Computed values

According to PET-OMat-S (machine-learned potential), rhombohedral Ti$_{2}$CN (space group R-3m) ([0001]–[11-20] shear strain: +6.75%) has a strain energy per atom of 25.90 meV/atom and a shear stress τ of 12.48 GPa.
At the DFT (PBE) level, Sr2TiNbO6 (space group P4/mmm) shows a DOS near E$_{F}$ (about ±0.2 eV) of 0.197 states/eV per atom.